Simulation summary

## AuBr (space group P42/ncm), sheet, 4 layers
PBEsol+D3(BJ) results
electron affinity: 3.72 eV

## C1 La1 Lu1 O1(11-20) slab (space group R3m), slab thickness = 7.1 Å
DFT-PBEsol results
electron affinity: 2.01 eV

## Cd1 Pb1 S1 Se1(11-20) slab (space group R3m), slab thickness = 6.0 Å
HSE06@PBE results
electron affinity: 3.33 eV

## K3SbS4 (space group I-43m), (001) surface, 15.3 Å film
PW91 results
electron affinity: 3.34 eV

## K1 La1 O3 Pd1(100) slab (space group C2/m), slab thickness = 13.0 Å
DFT-PBE results
electron affinity: 2.55 eV

## baddeleyite-type TiO2(100) slab (space group P21/c), slab thickness = 9.4 Å
DFT-PBE results
electron affinity: 5.27 eV
experiment: TiO2 (phase not stated): electron affinity = 4.1 eV (from conduction band minimum versus vacuum)

## Al2NP (space group P3m1), (11-20) surface, 10.5 Å film
DFT-PBEsol results
electron affinity: 4.13 eV

## CaBe2As2 (space group P-3m1), (11-20) surface, 9.5 Å film
optB86b-vdW results
electron affinity: 3.15 eV

## Cd2 Mn1 S3(010) slab (space group Imm2), slab thickness = 6.0 Å
DFT-PBEsol results
electron affinity: 4.15 eV

## Bi2Te2S (space group R-3m), sheet, 1 layer
PBE+D3(BJ) results
electron affinity: 4.39 eV

## O2 Pb1 Sn1 (space group I-4m2), two-dimensional (2D) nanosheet, 1-layer-thick film
rVV10 results
electron affinity: 2.49 eV

## As2 Ga1 In1, slab model of the (100) surface, film thickness ca. 12 Å, Miller–Bravais indices {11-20} in the underlying hexagonal lattice
DFT-HSE06 results
electron affinity: 3.73 eV

## Ga3 In1 Sb4(11-20) slab (space group R3m), slab thickness = 11.2 Å
DFT-PBE results
electron affinity: 4.06 eV

## Al4 N1 P3, two-dimensional (2D) nanosheet
DFT-HSE06 results
electron affinity: 3.58 eV

## Ge1 O4 Si1(010) slab (space group Cmmm), slab thickness = 6.1 Å
DFT-PBEsol results
electron affinity: 5.44 eV

## Al1 Ga1 N2(11-20) slab (space group P3m1), slab thickness = 4.8 Å
DFT-r2SCAN results
electron affinity: 3.59 eV